Computed values

| Crystal | Symmetry | System | Theory | Result |
|---|---|---|---|---|
| GeS2 | Fdd2, No. 43 | [010] axis strained uniaxially by +0.8% | PET-OMAD-S (machine-learned potential) | E_strain 0.246 meV/atom; applied uniaxial stress (σ > 0 for tension) 0.365 GPa |
| ZnCd3SeTe3 | R3m, No. 160 | biaxial ε_∥ = -0.75%, (10-10) plane | Stillinger-Weber (force field) | E_strain 0.974 meV/atom; half-trace of the in-plane stress tensor (compression negative) -0.672 GPa |
| Mg2Pb3S5 | R-3m | -1% uniaxial strain along [1-100] | MACE-MPA-0 (machine-learned potential) | E_strain 0.399 meV/atom; applied uniaxial stress (σ > 0 for tension) -0.552 GPa |
| Ga2InN3 | Imm2, No. 44 | biaxial ε_∥ = +2%, (100) plane | DFT (LDA) | E_strain 11.06 meV/atom; half-trace of the in-plane stress tensor (compression negative) 7.226 GPa |
| BaGeAs2O8 | C2/m, No. 12 | biaxial ε_∥ = -0.5%, (001) plane | SevenNet-l3i5+D3(BJ) (machine-learned potential) | E_strain 0.368 meV/atom; half-trace of the in-plane stress tensor (compression negative) -0.837 GPa |
| GeSiO4 | Cmmm | +1.5% shear strain between [001] and [100] | vdW-DF-cx | E_strain 1.270 meV/atom; shear stress τ 3.086 GPa |
| NbAlO4 | P2/c, No. 13 | biaxial ε_∥ = +2%, (100) plane | DFT (LDA) | E_strain 5.603 meV/atom; half-trace of the in-plane stress tensor (compression negative) 4.997 GPa |
| Hg4SSeTe2 | I-42m, No. 121 | uniaxial [110] strain of +2.4%, laterally clamped | DFT-PBEsol | E_strain 3.877 meV/atom; applied uniaxial stress (σ > 0 for tension) 1.675 GPa |